Calculated properties

crystal, case, method, remark, result
substitutional F on the O site in amorphous Ga-Zn-O (Ga:Zn = 1:5), averaged over sites, r2SCAN, "a learned potential made the glass; not checked against measurements; some of its traps are shallow in r2SCAN, and may ionise in a larger cell", E_c − ε(1+/1−) -0.59 eV
O at an interstitial site in a-InGaZnO4, "site that forms a peroxide in charge state 0, with one O bonded to Zn at 1.94 Å and In at 2.19 Å and the other to In at 2.16, 2.20 and 2.30 Å", HSE06, "a learned potential made the glass; not checked against measurements, and a related check on crystals missed; a single hole may be bound too weakly; one site in one model", E_c − ε(0/1−) 0.44 eV; E_c − ε(1−/2−) 1.01 eV; ε(0/1−) − E_v 2.14 eV; ε(1−/2−) − E_v 1.57 eV
an interstitial O2 molecule in amorphous In-Zn oxide (In:Zn = 5:1), "at a site beside a void where it rests at charge 0 as a triplet O2 molecule, with O bonded to no metal, and O bonded to no metal", r2SCAN, "a learned potential made the glass; not checked against measurements, and a related check on crystals missed; one site in one model; in a larger cell the conduction band may take its electrons; includes a lasting rearrangement of the glass", E_c − ε(0/2−) -0.20 eV; E_c − ε(1−/2−) -0.20 eV
amorphous Ga2O3 with one O atom replaced by N, "O site, originally CN = 3 with r(O–Ga) = 1.83, 1.90, 1.93 Å", r2SCAN, "a learned potential made the glass; not checked against measurements, and a related check on crystals missed; the RPA puts such levels lower in energy; one site in one model", E_c − ε(1+/1−) 1.34 eV
an O vacancy in amorphous In-Ga-Zn oxide (In:Ga:Zn = 1:1:2), mean over sites, HSE06, "a learned potential made the glass; not checked against measurements; the RPA puts such levels lower in energy; some of its traps are shallow in r2SCAN, and may ionise in a larger cell", "E_c − ε(2+/0) 0.05 eV; +2/0 defect level depth below the conduction band edge (positive = below E_C), after any hop to a lower-energy site in each charge state -0.03 eV; ε(+2/0) below the CBM, with both charge states at the same site 0.13 eV"
O-site N dopant in amorphous InGaZnO (In/Ga/Zn = 5/1/6), "first coordination shell of the O site before defect formation: Zn 1.99 Å, In 2.05 Å, Zn 2.12 Å, In 2.31 Å", HSE06, "a learned potential made the glass; not checked against measurements, and a related check on crystals missed; the RPA puts such levels lower in energy; one site in one model", E_c − ε(1+/1−) 0.58 eV
self-localized holes in the peroxide configuration (q = +2) in an amorphous In-Ga-O network with 3 In to every 1 Ga, "within a few Å of an O site at E_V, initially d(O–Ga) = 1.82 Å and d(O–In) = 2.06, 2.10 Å", r2SCAN, "a learned potential made the glass; not checked against measurements, and a related check on crystals missed; one site in one model", E_c − ε(2+/0) 0.86 eV; ε(2+/0) − E_v 0.45 eV
substitutional F on the O site in amorphous In-Ga-O (In:Ga = 2:1), at an O position whose bonds measured 1.85 and 1.87 Å to Ga and 2.30 Å to In before the defect was introduced, HSE06, a learned potential made the glass; not checked against measurements; one site in one model; may include the glass's own relaxation, E_c − ε(1+/1−) -1.27 eV